Computed values

DFT (PBEsol) run on ordered Hf0.5Ti0.5N (P4/mmm) finished: density = 10.11 g/cm³, mean distance to the nearest neighbour = 2.183 Å, mean distance from Ti to its 6 nearest neighbours = 2.186 Å, mean distance from Hf to its 6 nearest neighbours = 2.186 Å